Calculations on a (100)-oriented BaI4 surface (space group P-1) (d_slab = 23.0 Å) with r2SCAN meta-GGA yield an ionization potential (IP) of 6.25 eV.

With vdW-DF2, we obtain for an isolated sheet of MgS2C2O6F6 (space group R-3) (1 monolayer) an ionization potential (IP) of 8.35 eV.

Calculations on a (110)-oriented InGa2Sb3 surface (space group Cmc21) (d_slab = 13.0 Å) with r2SCAN+rVV10 yield an ionization potential (IP) of 4.77 eV.

With r2SCAN+rVV10, we obtain for a (100)-oriented MgMnCu2S4 surface (space group I-42m) (d_slab = 8.0 Å) an ionization potential (IP) of 5.06 eV.

Calculations on the (001) surface of Sr3In2P4 (space group Pnnm) (8.6 Å film) with HSE06 hybrid DFT yield an ionization potential (IP) of 4.32 eV.

With WC, we obtain for a (10-10)-oriented strontium nitride hydride surface (space group R-3m) (d_slab = 5.4 Å) an ionization potential (IP) of 2.22 eV.

Calculations on a (100)-oriented LaCN2F surface (space group Cmcm) (d_slab = 5.8 Å) with HSE06 hybrid DFT yield an ionization potential (IP) of 5.59 eV.

Calculations on a (010)-oriented tin sesquiselenide surface (space group Pnma) (d_slab = 8.0 Å) with HSE03 (remark: doubtful: the cells may differ in a second way, such as a distortion that only some of them made, so their differences needn't come from the stated change) yield an ionization potential (IP) of 5.97 eV.

With EV93, we obtain for a (010)-oriented LiVF6 surface (space group C2/m) (d_slab = 10.8 Å) an ionization potential (IP) of 9.07 eV.

With HISS, we obtain for the (100) surface of MgZnO2 (space group P4/nmm) (6.0 Å film) an ionization potential (IP) of 6.15 eV.

Calculations on an isolated sheet of ordered W0.5Mo0.5S1.5Se0.5 (space group Pm) (2L) with rev-vdW-DF2 (remark: doubtful) yield an ionization potential (IP) of 5.83 eV.

With r2SCAN meta-GGA, we obtain for the (110) surface of MgBeSe2 (space group I-42d) (6.0 Å film) an ionization potential (IP) of 6.12 eV.

With HISS, we obtain for a (010)-oriented CsTlCu2Cl4 surface (space group I222) (d_slab = 11.9 Å) an ionization potential (IP) of 7.38 eV.

Calculations on a (10-10)-oriented K2HfH6 surface (space group P-62m) (d_slab = 5.4 Å) with revTPSS yield an ionization potential (IP) of 3.93 eV.

With HISS, we obtain for a (11-20)-oriented SrCu2Se2 surface (space group P-3m1) (d_slab = 10.3 Å) an ionization potential (IP) of 4.61 eV.

Calculations on a (010)-oriented Ba2SiO2S2 surface (space group P21/m) (d_slab = 6.1 Å) with HSE06 hybrid DFT yield an ionization potential (IP) of 5.45 eV.